Calculated properties

| Compound | Case | Method | (S²σ/τ)_max at T = 300 K [×10¹⁰ W/(m K² s)] | (S²σ/τ)_max at T = 600 K [×10¹⁰ W/(m K² s)] | (S²σ/τ)_max at T = 900 K [×10¹⁰ W/(m K² s)] |
|---|---|---|---|---|---|
| SC16 cuprous chloride | free carriers (electrons) | HSE06 with spin–orbit coupling | 2.2 | 6.2 | 11 |